MgScCuSn (space group F-43m); DFT (PBEsol) (remark: without LO-TO splitting); highest Γ-point phonon frequency 231 1/cm
Ge2Si7C (space group R3m, rhombohedral); DFT-LDA; DOS within ~0.2 eV of EF 0.075 states/eV per atom
AuIn5 (space group P4/mmm, tetragonal); HSE06 hybrid DFT; DOS within ~0.2 eV of EF 0.384 states/eV per atom
MgZnGaAl2 (space group I4mm, tetragonal); DFT (PBEsol); volume per atom 18 Å^3/atom
AgAuAl2O4 (space group P-6m2, hexagonal), uniaxial strain ε = +3% along [0001]; HSE06 hybrid DFT; calculated bandgap energy 1.3 eV
CsYIn2I6 (space group R3, rhombohedral); r2SCAN+SOC (remark: doubtful); effective mass of electrons 2.78 m_0
BeCdSeTe (space group I2_12_12_1, orthorhombic); HSE06 hybrid DFT; calculated bandgap energy 2.2 eV
Cd3HgZn2Te6 (space group Cm); PET-MAD-S 1.6 (machine-learned potential); enthalpy of formation -0.5 eV atom⁻¹
IrPSe (space group Pmn2_1, orthorhombic), same cell size and shape as IrPTe; HSEsol; calculated lowest direct bandgap 2.054 eV
La2Al2O2Se3S (space group Pmc2_1, orthorhombic); DFT (PBEsol); lowest optical phonon frequency at Γ (imaginary shown as negative) 65.41 1/cm; ⟨ε∞⟩ 7.743; isotropically averaged refractive index n(λ → ∞) 2.783
Zn3InAlS6 (space group R3m, rhombohedral); HSE06+D3(BJ); calculated lowest direct bandgap 0.857 eV
Na2In3BrCl4 (space group C2/m); r2SCAN meta-GGA; volume per atom 29 Å^3/atom
chalcopyrite AgAlS2 (space group I-42d, tetragonal), (110) in-plane biaxial strain of +2.4%; r2SCAN meta-GGA; strain component in the direction normal to (110) -2.207 %
W2Mo2Te5Se3 (space group Pm, monoclinic); DFT-LDA (remark: doubtful: it includes the strain energy of another functional's geometry); E_mix (ref. WMoSe4 and WMoTe4, both P-6m2) 17.02 meV/atom
Ta3TiCN3 (space group Pm, monoclinic); DFT-LDA (remark: doubtful: it includes the strain energy of another functional's geometry); enthalpy of formation -1.5 eV atom⁻¹
Ti6AlSi (space group P-6m2, hexagonal); r2SCAN+SOC; DOS within ~0.2 eV of EF 0.662 states/eV per atom
RbLaO2 (space group R3m), on the lattice of CsLaO2; DFT (PBEsol); calculated bandgap energy 3.1 eV
InGa3Al2Sb6 (space group Pmm2, orthorhombic); DFT-LDA; enthalpy of formation -0.1 eV atom⁻¹
anatase-type SnO2; r2SCAN+D3(BJ)-ATM; total energy with respect to the Pnma structure -72.98 meV/atom
TiNbMoCu (space group F-43m, cubic), (001) in-plane biaxial strain of +1%; HSEsol (remark: without LO-TO splitting); highest Γ-point phonon frequency 245 1/cm
GaBP2 (space group P-4m2, tetragonal), uniaxial strain ε = -1% along [001]; MN12-SX; calculated lowest direct bandgap 1.441 eV
In2GaAs2Sb (space group P3m1, trigonal), +1.6% axial strain along [0001] at fixed cross-section; optB86b-vdW; calculated bandgap energy 0.0 eV
Sc3Al2N5 (space group C2/m); r2SCAN meta-GGA (remark: without LO-TO splitting); highest Γ-point phonon frequency 699 1/cm
Zr3TiV2C6 (space group P3m1, trigonal), same cell size and shape as Ta3TiV2C6; HSE06 hybrid DFT; calculated bandgap energy 0.0 eV